DFT results

- non-crystalline iron-chromium-boron (79 at.% Fe, 5 at.% Cr and 16 at.% B): r²SCAN (remark: a learned potential made the glass; the density missed its lab check) Young's modulus 145.279 GPa